DFT results

compound; symmetry; functional; theoretical energy band gap [eV]; experimental value
cubic Cs3AsO4 (cesium orthoarsenate); I-43m; r2SCAN; 4.08; -
monoclinic Bi2Se3 (bismuth triselenide); C2/m; HSE06; 0.91; Bi2Se3 (tetradymite, R-3m): band gap = 0.27 eV (298 K)